First-principles data

BiCu, In_Bi (11-fold site) in a sheet, 1 in 16 by optB88-vdW (remark: doubtful: it includes the strain energy of another functional's geometry) → ΔE_sub 0.08 eV
Zn3Cd3Se5Te [P3m1], Cl_Se (site 2 of 5), 1 in 15 by PBEsol → ΔE_sub 0.79 eV
Ti3Zn2Ga [C2/m], Si substituting for Ga, 1 in 6 by LDA (remark: doubtful: it includes the strain energy of another functional's geometry) → ΔE_sub -0.33 eV
CuAl7 [P4/mmm], Co substituting for Cu, 1 in 4 by r2SCAN (remark: doubtful) → ΔE_sub -0.43 eV